DFT results

PBEsol run on B at the Σ5 symmetric tilt GB in bcc Mo with boundary plane (210) and tilt axis [001], 1.13 solute atoms per nm² (remark: the same calculation in r2SCAN missed its lab check) finished: segregation energy at the most stable site, relative to the most stable site in bulk Mo (negative = bound) = -3.24 eV